DFT results

Within r2SCAN+rVV10, the reaction 1/2 O2(g) → O(surface) on Ge(111) with 1 ML on-top Cl (one per top Ge) and 2.4 O/nm² adsorbed (lateral cell area of 1.25 nm²) (remark: this method missed its lab check on metals; a rebuilt layer, which a real surface needn't reach) is found to have an average reaction energy from zero to this coverage of -1.98 eV and a mean ΔE$_{rxn}$ from 1.6 nm⁻² up to this coverage of -2.15 eV.
The reaction H2O(g) → O(surface) + H2(g) on GaAs(110) surface carrying 0.7 adsorbed oxygen atoms per nm², with no adsorbates beforehand (lateral cell area of 1.35 nm²) was studied in rev-vdW-DF2//r2SCAN+rVV10 (remark: r2SCAN+rVV10 missed its lab check on metals; a rebuilt layer, which a real surface needn't reach), where its average reaction energy from zero to this coverage equals 0.43 eV.